Computed values

According to HSE06//r²SCAN+rVV10, Ge(110):H with one H on every top-layer Ge atom, after uptake of 2.9 HCl per nm² (1.36 nm² supercell) (remark: a rebuilt layer, which a real surface needn't reach; r2SCAN+rVV10 missed its lab check on level shifts) has a change in the vacuum level from the unmodified surface, with potentials aligned deep in the slab of 0.77 eV.